DFT results

RPBE gives Ag-for-Ru substitution at the Σ5 (310)[001] symmetric tilt grain boundary in RuAl of CsCl type (area per solute atom of 0.84 nm²) (remark: not checked against measurements) a min E_seg vs. substitutional solute in bulk RuAl (E_seg < 0: segregation favored) of -0.12 eV.